DFT-r2SCAN predicts that the H_i-Ta_W associate in 2H-S2W (P6_3/mmc) has a complex binding energy (positive means attraction) for Ta_W (q = -1) + H_i (q = +1) -> (Ta_W–H_i) (q = 0) of 0.79 eV. r2SCAN with HSE06 band edges predicts that Co on Ga's site in AgGaS2 (Pna21) has a zero-phonon line (ZPL) for electron capture at q = 0 of 1.42 eV, a d_FC (electron capture, initial charge state 0) of 0.16 eV, a vertical emission energy for radiative electron capture by the 0 state of 1.26 eV and a FWHM at 300 K of the luminescence from electron capture by a centre of charge 0 of 0.21 eV. r2SCAN with HSE06 band edges predicts that Al_Hf in orthorhombic HfO3Sr (Pnma) has a FWHM at 300 K of the luminescence from electron capture by a centre of charge 0 of 0.68 eV. r2SCAN with HSE06 band edges predicts that interstitial H in SrSi7P10 (P1) (in the growth that favours it most) has a defect formation energy at mid-gap of 0.57 eV. r2SCAN+rVV10 predicts that a self-trapped hole in AlSe5Sr2Tb (Cmc2_1) (remark: no self-trapped carrier was found) has an energy gain of the trapped state over the delocalized state of 0.00 eV. r2SCAN with HSE06 band edges predicts that V_Se in BeHgSe2 (Pna2_1) (4a site, fractional coordinates 0.11, 0.15, 0.6, growth limit where the defect forms most readily) has a defect formation energy at mid-gap of 1.48 eV. r2SCAN+U gives the (100) surface of PdCrSbO6 (P42nm) (ending in 3 O over PdCrSb) a surface energy σ of 1.4 J/m2. DFT-r2SCAN predicts that CrMg15 (P-6m2) has a formation energy of 0.0 eV per atom. DFT-r2SCAN predicts that the (001) surface plane of Co2NZr8 (C2/m) (Zr termination above Zr and Co) has a surface energy σ of 1.7 J/m2. DFT-HSE06 gives Sb_Ge in clinoenstatite-type GeMgO3 a trap level E_t − E_v (+/0) of 3.19 eV, a trap depth E_c − E_t (+/0) of 1.40 eV, a trap level E_t − E_v (0/-) of 3.58 eV and a trap depth E_c − E_t (0/-) of 1.01 eV. r2SCAN with HSE06 band edges gives S_P in BaP2Si2 (P4_2mc) (under the most favorable growth conditions for the defect) (remark: further charges may be stable) a formation energy at the VBM for charge state +1 of 0.46 eV. DFT-r2SCAN predicts that the (011) surface plane of K2SnCl4·H2O (Pnma) (K termination above ClH) has a surface energy σ of 0.1 J/m2.